[r2SCAN] V₂Ba₃O₈ in R3̄m, rubidium substitutional on barium (6-fold site), substituted fraction x = 1/6: substitution energy = 5.61 eV
[PBEsol] Nb₂BiCsO₇ in Pmc2₁, fluorine substitutional on oxygen (site 4 of 4), substituted fraction x = 1/28 (remark: doubtful): net spin moment of the cell = 0.327 μB, largest spin moment on one atom = 0.028 μB
[HISS] (112̄0)-oriented Sn₂CaTe₃ surface in P3̄m1, 8.9 Å thin film: ionization potential = 4.93 eV
[PBEsol+DMFT] VCrCsCl₆ in P312: largest lasting moment of a d shell in the paramagnet = 3.006 μB, largest instantaneous moment of a d shell = 3.125 μB
[PBEsol] Ca5MgS6 in C2/m: volume = 21.5 Å³ per atom
[r2SCAN] ZrSc₃O₆ in P2₁/m: formation energy = -3.69 eV per atom
[HISS] Al₄Pt₅Cu₃Ru₂ in Amm2 (remark: doubtful: it includes the strain energy of another functional's geometry): energy of mixing from RuCu4Al2 and RuPt4Al2 in the I4mm structure = -169.9 meV/atom
[PBEsol] Ca6RhPt in P-31c, neutral Rh vacancy, 32-atom cell: density of states within about 0.4 eV of the Fermi level = 0.618 states/eV per atom